* KNaPrTaO₅ (space group No. 129): r²SCAN+rVV10 formation enthalpy -2.99 eV per atom
* MoO₂Cl₂ (dichlorodioxomolybdenum(VI)) (space group No. 42): DFT (PBE) formation enthalpy -1.50 eV per atom; vs lab value: MoO2Cl2 (phase not stated): formation enthalpy -171.4 kcal/mol, or -1.487 eV/atom (298 K)
* HgCrO₄ (mercury(II) chromate) (space group No. 63): r²SCAN+U formation enthalpy -1.25 eV per atom
* LiMnRuBr₆ (space group No. 146): r²SCAN+U+rVV10 formation enthalpy -0.98 eV per atom
* TlGaTe2 (space group I4/mcm): r²SCAN+rVV10 formation enthalpy -0.44 eV per atom
* Th₃Rh₂HgPb₃ (space group No. 186), no spin: DFT (r2SCAN) formation enthalpy -0.61 eV per atom
* BaMg₂Ag₂ (space group No. 129): DFT (PBE) formation enthalpy -0.22 eV per atom
* Li₂ZnGeS₄ (space group No. 82): hybrid DFT (HSE06) formation enthalpy -1.01 eV per atom